Simulation summary

- Be2ZnCdSe4 (Pc): SevenNet-0 (machine-learned potential) (remark: without LO-TO splitting) ω_max(Γ) 493 1/cm